- θ-Al2O3 (space group C2/m), vacancy of Al next to interstitial H, charge -1, spin 1/2, on the Al site with 4 O at a mean 1.77 Å, about Cs symmetry, nucleus: Al with 6 O at 1.85 to 2.04 Å, 1.89 Å from the atom with the most spin, mean of 2 alike: r²SCAN on HSE06 geometries (remark: the isotropic part lacks core polarization) ²⁷Al isotropic hyperfine coupling constant -24.7 MHz, ²⁷Al anisotropic hyperfine constant b (A∥ = a + 2b) 1.04 MHz
- wurtzite aluminium nitride (space group No. 186), Li incorporated on the Al sublattice (LiAl), charge -1, spin 1/2, about C3v symmetry, nucleus: Al with 4 N at 1.85 to 1.91 Å, 4.92 Å from the atom with the most spin, mean of 3 alike: DD-PBE0 on HSE06 geometries (remark: the isotropic part lacks core polarization) ²⁷Al isotropic hyperfine coupling constant 1.22 MHz, ²⁷Al anisotropic hyperfine constant b (A∥ = a + 2b) 0.62 MHz